Calculated properties

Si vacancy near the SiO2/Si(111) interface, 1.5 Å on the Si side of interface 2, site bonded to 4 Si atoms by DFT-HSE06 (remark: one site in one model; includes a wider rearrangement of the stack; the carrier is trapped on other atoms nearby; this method missed its lab check) => optical (vertical) transition level ε_opt(0→-1) above the valence band edge of Si 1.23 eV, reorganisation energy released in charge state -1 after vertical charge transition from 0 0.17 eV, optical (vertical) transition level ε_opt(-1→0) above the valence band edge of Si 0.87 eV, reorganisation energy released in charge state 0 after vertical charge transition from -1 0.19 eV, ΔQ (0/-1) 2.7 amu^½ Å
Si vacancy near the HfSiO4/Si(001) interface, HfSiO4/Si(001) interface 1 at the upper face of the Si, 8.6 Å deep in Si, site with Si coordination number 4 by DFT-HSE06 (remark: one site in one model; the defect moves or rebonds away from this site; not converged with the cell's size; this method missed its lab check; includes rebonding) => optical (vertical) transition level ε_opt(0→-1) above the valence band edge of Si 1.04 eV, reorganisation energy released in charge state -1 after vertical charge transition from 0 0.39 eV, optical (vertical) transition level ε_opt(-1→0) above the valence band edge of Si 0.30 eV, reorganisation energy released in charge state 0 after vertical charge transition from -1 0.34 eV, ΔQ (0/-1) 9.5 amu^½ Å